Relaxed structures from a DFT study of a Si dangling bond (backed by two Ge and one Si) near the interface of HfO2/SiO2 on Si0.75Ge0.25(001) strained to Si

They can include metastable forms and reference structures, such as a clean host or a free molecule. Learned potentials proposed many of the starting structures, and made any amorphous part.

A reaction's end (Ge22H4Hf33O130Si100, charge +1, net moment 1 μB), relaxed in r2SCAN:
289
Lattice="10.8885 0 0 0 10.8885 0 1.0626 -0.3853 38.1647" pbc="T T T"
O 2.851 2.782 0.098
H 8.405 2.821 0.069
Si 9.588 4.04 0.139
O 8.324 8.15 0.15
Si 4.044 3.891 0.197
Si 9.502 9.267 0.177
Si 1.593 1.776 0.338
Si 2.015 7.071 0.28
Si 4.087 9.411 0.266
Si 7.232 6.98 0.413
Si 7.355 1.642 0.484
Ge 2.844 0.079 1.545
Si 0.268 8.156 1.498
Si 8.565 0.047 1.633
Si 5.671 2.818 1.602
Si 3.088 5.53 1.639
Ge 5.609 8.205 1.629
Ge 0.052 2.853 1.734
Ge 8.386 5.385 1.718
Si 4.309 1.396 2.934
Ge 1.585 4.228 2.991
Si 9.824 6.824 2.96
Si 1.537 9.545 2.964
Ge 7.038 9.634 2.966
Si 9.783 1.36 3.136
Si 6.969 4.108 3.098
Si 4.354 6.833 3.102
Si 0.267 -0.003 4.441
Si 5.635 0.069 4.378
Si 8.361 2.736 4.426
Ge 2.957 2.761 4.369
Si 0.221 5.53 4.434
Si 2.926 8.221 4.371
Ge 8.427 8.19 4.361
Si 5.683 5.488 4.484
Si 1.599 1.389 5.792
Si 6.996 1.392 5.753
Si 4.292 4.134 5.774
Si 9.751 4.119 5.772
Si 7.057 6.847 5.81
Si 1.584 6.874 5.752
Si 4.301 9.57 5.761
Si 9.764 9.561 5.765
Ge 8.372 0.027 7.146
Si 2.978 0.063 7.163
Ge 5.631 2.742 7.153
Si 0.224 2.754 7.159
Ge 2.926 5.501 7.163
Si 8.424 5.493 7.17
Si 5.673 8.213 7.161
Ge 11.085 8.176 7.169
Si 9.751 1.395 8.526
Si 1.559 4.124 8.544
Ge 7.017 4.143 8.542
Si 4.333 6.841 8.541
Ge 1.585 9.589 8.54
Si 4.304 1.391 8.582
Si 9.736 6.823 8.592
Si 7.022 9.552 8.559
Si 5.7 0.045 9.934
Si 11.048 0.021 9.919
Si 2.959 2.811 9.906
Si 11.107 5.467 9.948
Si 8.372 8.2 9.947
Ge 8.371 2.719 9.964
Si 5.644 5.488 9.955
Ge 2.974 8.192 9.963
Si 1.564 1.413 11.136
Si 9.716 4.135 11.288
Si 1.571 6.822 11.328
Si 6.998 6.846 11.294
Si 4.386 9.577 11.289
Si 7.008 1.357 11.4
Si 4.319 4.128 11.362
Si 9.704 9.559 11.356
Ge 2.965 0.119 12.523
Ge 11.066 2.673 12.562
Si 2.982 5.547 12.711
Ge 8.341 5.487 12.712
Si 11.102 8.191 12.688
Si 8.341 -0.013 12.807
Si 5.668 2.745 12.772
Ge 5.692 8.205 12.764
Ge 1.569 4.089 13.896
Si 1.651 9.603 13.878
Si 4.293 1.344 14.087
Si 9.773 1.328 14.07
Si 9.752 6.86 14.09
Si 6.99 4.11 14.172
Si 4.24 6.923 14.192
Ge 7.04 9.537 14.363
Si 2.64 2.513 15.249
Si 0.546 0.178 15.311
Si 8.715 2.971 15.342
Si 10.926 5.223 15.256
Si 3.256 8.778 15.368
Si 5.057 10.432 15.418
Si 5.838 5.764 15.466
Si 8.259 7.84 15.646
O 1.567 1.381 15.738
O 9.823 4.106 15.8
O 7.066 6.757 15.881
H 0.808 5.832 16.358
O 3.06 3.311 16.59
O 8.177 2.188 16.666
O 11.185 10.239 16.705
H 5.299 -0.022 16.823
O 2.466 8.646 16.826
O 5.11 5.418 16.878
O 8.9 8.076 17.134
Si 1.268 9.359 17.693
O 6.466 3.547 18.023
Si 2.586 3.381 18.141
Si 7.849 2.711 18.171
O 1.06 3.974 18.236
O 10.028 5.903 18.16
Si 5.312 4.649 18.285
Si 9.782 7.49 18.381
O 11.215 8.244 18.384
O 9.218 3.464 18.65
O 2.676 1.899 18.75
O 3.823 4.221 18.799
Si 10.494 4.485 18.823
O 1.959 10.267 18.833
O 7.431 1.498 19.124
O 5.955 5.566 19.45
Si 2.059 0.754 19.695
O 8.994 7.729 19.799
O 11.443 1.268 20.049
O 6.653 10.063 20.138
Si 7.518 0.537 20.414
O 10.718 4.73 20.389
O 9.116 0.252 20.586
O 2.922 0.558 21.038
Si 6.381 5.178 20.971
Si 10.376 1.022 21.216
O 7.823 4.515 21.233
Si 9.184 7.982 21.397
Hf 5.986 8.793 21.477
O 5.273 4.147 21.59
O 6.377 6.652 21.67
O 10.359 8.943 21.741
O 7.064 1.2 21.806
O 3.239 5.741 21.821
Hf 9.704 4.451 22.001
O 4.137 8.214 22.04
O 10.017 2.407 22.058
O 9.307 6.57 22.244
O 7.845 8.567 22.22
O 2.843 3.124 22.323
O 1.538 7.682 22.308
Si 3.878 4.35 22.351
O 11.028 0.267 22.495
Si 3.001 7.169 22.529
O 5.375 10.267 22.737
Hf 3.138 1.019 22.954
O 11.281 4.801 23.308
Hf 0.682 9.217 23.285
O 2.571 9.939 23.448
Hf 7.567 6.626 23.5
Hf 6.566 0.836 23.697
O 4.891 1.944 23.746
O 1.577 1.798 23.893
O 3.828 4.584 24.008
O 6.458 4.994 23.979
Hf 10.421 1.523 24.118
O 8.848 4.847 24.108
O 8.395 1.967 24.165
O 3.333 7.191 24.205
O 5.866 7.601 24.203
Hf 1.834 3.812 24.334
Hf 4.424 9.178 24.288
O 11.449 7.809 24.818
Hf 10.416 6.014 24.898
O 10.622 10.585 24.892
O 8.718 7.434 24.953
O 6.207 10.131 25.05
Hf 5.024 5.906 25.145
O 3.701 0.32 25.216
Hf 7.489 3.589 25.174
O 10.984 3.057 25.417
O 1.366 5.461 25.63
O 6.567 1.653 25.707
Hf 4.528 2.182 25.884
O 2.702 2.993 26.059
O 5.573 3.994 26.089
Hf 2.142 7.298 26.169
O 3.7 8.754 26.19
O 6.685 6.25 26.484
O 3.744 6.003 26.669
O 8.589 9.746 26.684
O 9.774 5.97 26.772
Hf 6.806 -0.269 26.915
Hf 8.282 7.564 26.947
Hf 10.506 10.402 26.946
O 1.439 0.757 27.011
O 1.262 9.098 27.028
O 7.979 3.732 27.068
Hf 3.003 10.455 27.063
O 9.907 1.433 27.19
Hf 0.918 2.695 27.312
O 4.673 0.868 27.513
O 6.479 8.792 27.715
Hf 6.49 4.891 28.05
O 1.924 6.878 28.23
O 9.954 7.916 28.187
O 7.247 1.107 28.351
O 10.37 3.888 28.37
Hf 8.856 2.468 28.538
O 2.221 3.762 28.48
O 4.885 3.64 28.609
Hf 3.357 5.445 28.65
O 8.005 6.142 28.711
Hf 9.936 5.827 28.91
O 5.202 6.361 29.007
O 2.75 9.695 29.023
O 10.601 10.309 29.032
Hf 0.815 8.486 29.133
Hf 5.575 1.853 29.358
O 0.898 1.841 29.514
Hf 5.742 8.3 29.541
O 7.278 3.444 29.564
O 5.385 10.456 29.817
O 3.707 1.482 30.059
O 11.047 6.909 30.279
O 9.249 1.847 30.437
Hf 2.331 2.941 30.36
O 2.876 5.087 30.54
O 7.357 8.164 30.521
Hf 10.876 0.461 30.742
Hf 3.583 10.335 30.675
O 9.514 4.625 30.922
O 4.38 8.441 31.046
O 0.901 9.334 31.044
O 5.832 2.473 31.396
Hf 7.905 3.216 31.55
O 1.925 0.83 31.768
O 1.035 3.655 31.827
Si 10.552 4.462 32.14
Si 7.684 8.378 32.086
O 3.481 3.356 32.226
O 7.058 4.9 32.248
Hf 11.138 7.832 32.283
O 9.857 0.063 32.438
O 2.367 7.183 32.417
O 9.146 7.824 32.366
O 7.431 9.931 32.441
Hf 2.487 5.156 32.612
Si 4.81 2.575 32.664
O 7.784 1.685 32.805
O 11.207 5.781 32.794
O 6.477 7.567 32.914
O 3.197 9.813 32.86
Si 8.379 0.216 33.062
O 4.24 1.098 33.059
O 4.701 5.917 33.099
Hf 4.032 7.925 33.104
Si 2.73 0.449 33.151
O 9.741 3.541 33.247
Si 6.35 5.915 33.249
O 5.417 3.303 33.997
O 11.188 8.682 34.084
O 1.914 0.75 34.478
O 2.42 5.16 34.584
O 8.217 0.012 34.688
O 7.148 5.825 34.676
Si 9.951 3.386 34.907
O 3.396 7.585 34.975
O 11.48 2.842 35.239
O 9.586 4.866 35.437
O 9.247 7.434 35.41
O 8.776 2.435 35.471
O 3.462 2.532 35.499
Si 5.085 2.784 35.514
Si 10.748 8.1 35.508
Si 1.935 1.933 35.592
Si 8.46 6.032 35.618
Si 2.425 6.418 35.589
Si 7.756 1.183 35.69
O 6.154 1.545 35.666
O 11.808 6.944 35.904
O 5.436 3.788 36.764
O 10.812 9.194 36.752
O 1.867 1.236 37.062
O 2.855 5.858 37.068
O 7.861 5.977 37.136
O 8.015 0.647 37.202
H 5.795 9.597 37.222
O 4.036 7.924 37.977
